Crystal  Functional  Remark  Work function of the separated electrode [eV]  Unrelaxed Wad [J m-2]
largely disordered Cd gate on a-Al2O3, with 2 O/nm² at the interface  r2SCAN  a learned potential made the glass  4.879  2.055